intermetallic Nb8CuNi3In12 in #166 by PBEsol -> ΔHf 0.09 eV per atom
intermetallic HfTiAg3 in #99 by PET-OMat-S (machine-learned potential) -> ΔHf -0.03 eV per atom
Na2PtO3 (sodium platinum oxide) in #12 by PBEsol -> ΔHf -1.23 eV per atom
intermetallic Sr2PdGa3 in #69 by r2SCAN -> ΔHf -0.61 eV per atom